Compound & Space group & Functional & Result \\
\hline
ZnRhY$_3$ & Fmmm, #69 & r2SCAN & Y 4d electron count per atom (filled states) 2.2; E$_F$-referenced center of mass of the occupied Y 4d partial DOS -1.77 eV; Rh 4d electron count per atom (filled states) 8.4; E$_F$-referenced center of mass of the occupied Rh 4d partial DOS -2.76 eV; Zn 3d electron count per atom (filled states) 9.9; E$_F$-referenced center of mass of the occupied Zn 3d partial DOS -7.12 eV \\
MgVIr2 & P4/mmm & r2SCAN & unscreened free-carrier plasma energy ħω_p 6.11 eV; smallest principal value of unscreened ħω_p 5.37 eV; energy of the lowest-lying plasmon 17.68 eV; α$_s$ (opaque sample) 39 %; visible transmittance T$_{vis}$ at a film thickness of 10 nm 18 %; bandwidth of hyperbolic dispersion 0.00 eV \\
Y2PtS & R-3m & r2SCAN & reflectivity at 450 nm 29 %; reflectivity at 550 nm 26 %; reflectivity at 633 nm 36 %; reflectivity at 650 nm 37 % \\
cubic double perovskite strontium gallium tantalate & - & r2SCAN & calculated smallest same-k valence-to-conduction gap with SOC 4.40 eV \\